r2SCAN meta-GGA gives V_O with added H near the a-HfO2/a-InGa3Zn2O8 interface (5.8 Å from interface 1 on the amorphous HfO2 side) (remark: one site in one model; one charge is only metastable; the passivant doesn't stay bonded at the defect; the same calculation in HSE06 missed its lab check) a (+3/+1) charge transition level above the VBM of amorphous InGa3Zn2O8 of 2.50 eV.

TASK predicts that V_O with added N near the a-Al2O3/a-InGa3Zn2O8 interface (1.1 Å from interface 1 on the amorphous InGa3Zn2O8 side) (remark: one site in one model; includes a wider rearrangement of the stack; the same calculation in HSE06 missed its lab check) has a (+2/-1) charge transition level above the VBM of amorphous InGa3Zn2O8 of 1.05 eV.